{"compound": "Cs₂PbZn₂S₄", "space_group": "C2/m", "method": "r2SCAN+rVV10 shifted to the HSE06 gap", "refractive index at 589 nm (at 31° from c)": 2.39, "refractive index at 589 nm (along b)": 2.47, "refractive index at 589 nm (at 11° from a)": 2.52}
{"compound": "Na₈Sb₂Se", "space_group": "Immm", "method": "r2SCAN+rVV10 shifted to the HSE06 gap", "refractive index at 589 nm (along a)": 2.98, "refractive index at 589 nm (along b)": 3.09, "refractive index at 589 nm (along c)": 3.06}
{"compound": "FrReF₆", "space_group": "R3̄m", "method": "r2SCAN shifted to the HSE06 gap", "refractive index at 589 nm (across c)": 1.45, "refractive index at 589 nm (along c)": 1.48}
{"compound": "zinc hexafluorozirconate", "space_group": "R3̄", "method": "r2SCAN shifted to the HSE06 gap", "refractive index at 589 nm (across c)": 1.47, "refractive index at 589 nm (along c)": 1.48}